{"compound": "alpha-quartz SiO₂", "system": "Oᵢ center, net magnetization 0 μB (q = 0), 1 μB (q = -1)", "method": "DD-r2SCAN", "remark": "a lower electronic state was found; one vibration describes it poorly; from an extrapolated curve; such values missed their lab check", "Huang–Rhys factor for lattice relaxation after the charge-state change 0 → -1, evaluated in charge state -1": 120}
{"compound": "monoclinic HfO2", "space_group": "P21/c", "system": "Sc on Hf's site next to interstitial H, net spin 1 μB at charge -1 and 0 μB at charge -2", "method": "HSE06", "remark": "one charge is never the lowest (negative U); the pair isn't bound at some charges; one vibration describes it poorly; from an extrapolated curve; such values missed their lab check", "Huang–Rhys factor for lattice relaxation after the charge-state change -1 → -2, evaluated in charge state -2": 60}